Computed values

r2SCAN+rVV10 gives amorphous Ti53Hf38Nb9 oxide (remark: a learned potential made the glass) a mass density (ρ) of 6.188 g/cm^3, a Young modulus of 134.876 GPa, an average coordination number of the cations of 5.960, an average bond length of 2.013 Å and an E_form of -3.414 eV atom⁻¹.
DFT (r2SCAN) predicts that amorphous Sn75Zn14In11 oxide (remark: a learned potential made the glass) has a zero-frequency dielectric constant of 15.160.